When Na3WO3F3 (R3, rhombohedral) is calculated with r2SCAN, the shear modulus is 28 GPa and the Young's modulus is 70 GPa.

We ran r2SCAN on YCu4In (F-43m) and found that its shear modulus is 57 GPa and its Young's modulus is 148 GPa.

When Na3Ni4(BO3)4 (R3) is calculated with r²SCAN+U, the shear modulus is 27 GPa and the Young's modulus is 70 GPa.

We ran r²SCAN+rVV10 on KSi2O4Cl (R-3m) and found that its shear modulus is 13 GPa and its Young's modulus is 35 GPa.

When CaZn(CO3)2 (R-3) is calculated with r2SCAN, the shear modulus is 42 GPa and the Young's modulus is 111 GPa.

When AgCdVO4 (Cmcm, orthorhombic) is calculated with r2SCAN, the shear modulus is 32.6 GPa and the Young's modulus is 89 GPa.

We ran r²SCAN+rVV10 on BaZnF4 (Cmc21) and found that its shear modulus is 29 GPa and its Young's modulus is 75 GPa.

We ran r²SCAN+rVV10 on Rb2Tl8S5 (C2/m, monoclinic) and found that its shear modulus is 8 GPa and its Young's modulus is 21 GPa.

When U2Co3Si (P63/mmc) is calculated with r2SCAN, the shear modulus is 85 GPa and the Young's modulus is 220 GPa.

We ran r2SCAN on Lu3Ru9Ge2B4 (P6/mmm, hexagonal) and found that its shear modulus is 73.6 GPa and its Young's modulus is 198 GPa.

When E-phase TiNiSi is calculated with r2SCAN, the shear modulus is 114.8 GPa and the Young's modulus is 286 GPa.

We ran PBE on LaIrIn2 (Cmcm) and found that its shear modulus is 26 GPa and its Young's modulus is 71 GPa.

We ran r2SCAN on Gd2Rh11H7 (P4/mmm, tetragonal) and found that its shear modulus is 66 GPa and its Young's modulus is 176 GPa.

We ran PBE on NaPF6 (R-3) and found that its shear modulus is 7.8 GPa and its Young's modulus is 18 GPa.

When BaHg2 (P6/mmm) is calculated with r2SCAN, the shear modulus is 6 GPa and the Young's modulus is 17 GPa.

We ran r2SCAN on CaLaNiN2 (Cmcm) and found that its shear modulus is 28 GPa and its Young's modulus is 76 GPa.

When NiPd3 (R-3m, rhombohedral) is calculated with r2SCAN, the shear modulus is 69 GPa and the Young's modulus is 184 GPa.

When NiPtSe2 (P4_2/m, tetragonal) is calculated with r2SCAN, the shear modulus is 37 GPa and the Young's modulus is 99 GPa.

When La2Pt2In (P4/mbm, tetragonal) is calculated with r2SCAN, the shear modulus is 31 GPa and the Young's modulus is 83 GPa.

We ran r2SCAN on EuHCl (P4/nmm, tetragonal) and found that its shear modulus is 28.6 GPa and its Young's modulus is 71 GPa.

When LaZnAl3 (I4mm, tetragonal) is calculated with r2SCAN, the shear modulus is 53 GPa and the Young's modulus is 129 GPa.

When CrO3 (Ama2, orthorhombic) is calculated with r²SCAN+rVV10, the shear modulus is 10 GPa and the Young's modulus is 26 GPa.

When Pd4Sn7Bi (P-43m, cubic) is calculated with r2SCAN, the shear modulus is 15 GPa and the Young's modulus is 43 GPa.

We ran r²SCAN+rVV10 on RbMn2AlO6 (Cm) and found that its shear modulus is 39 GPa and its Young's modulus is 99 GPa.

We ran r2SCAN on BaPbTi2O6 (P4mm, tetragonal) and found that its shear modulus is 55 GPa and its Young's modulus is 137 GPa.

We ran PBE on PbMnO3 (P63/mmc) and found that its shear modulus is 54 GPa and its Young's modulus is 142 GPa.

When Ca2MnSbO6 (P-1, triclinic) is calculated with r2SCAN, the shear modulus is 82 GPa and the Young's modulus is 210 GPa.

When ZrO2 (P21/c) is measured, the shear modulus is 97 GPa (monoclinic, polycrystal, extrapolated to zero porosity) and the Young's modulus is 250 GPa (monoclinic). When monoclinic ZrO2 (P21/c) is calculated with PBE, the shear modulus is 85 GPa and the Young's modulus is 223 GPa.

We ran r2SCAN on Heusler GdCu2In and found that its shear modulus is 39.4 GPa and its Young's modulus is 103 GPa.

We ran r2SCAN on Pd6Cu2B (P-3m1) and found that its shear modulus is 35 GPa and its Young's modulus is 98 GPa.

We ran r2SCAN on CdCrO3(SO4) (P-1, triclinic) and found that its shear modulus is 10.8 GPa and its Young's modulus is 24.5 GPa.

We ran r2SCAN on TaPtSi (Pnma, orthorhombic) and found that its shear modulus is 81.6 GPa and its Young's modulus is 220 GPa.